Computed values

formula, space group, case, theory, result
α-germanium monotelluride, -, "neutral Ge vacancy defect (Vac_Ge), 32-atom cell, Te-rich", DFT-PBE, defect formation enthalpy ΔH_f 0.67 eV
copper, No. 225, -, revPBE, DOS within ~0.2 eV of E_F 0.300 states/eV per atom; average v_F 10.88 10⁵ m/s